[GFN1-xTB (tight binding)] NbMoSe3S in P3m1, no. 156, (0001) in-plane biaxial strain of +1.5%: calculated bandgap = 0.00 eV
[PBEsol] GeSn2N4 in Pm: wavenumber of the lowest-lying optical phonon at the Brillouin zone centre (negative if imaginary) = -97.11 cm⁻¹
[PBEsol] W2MoO9 (tungsten molybdenum oxide) in Cmmm, no. 65, +1.12% shear, axes [010] and [100]: average nearest-neighbor distance ⟨dNN⟩ = 1.900 angstrom, shortest center-to-vertex distance in the W coordination polyhedron = 1.900 angstrom, longest W bond length in the first coordination shell = 1.912 angstrom
[LAK] intermetallic PdAgCuBi in P3m1, no. 156, in the unit cell of PdAgCuIn: electronic DOS in a window of about ±0.2 eV centered on the Fermi energy = 0.299 states/eV per atom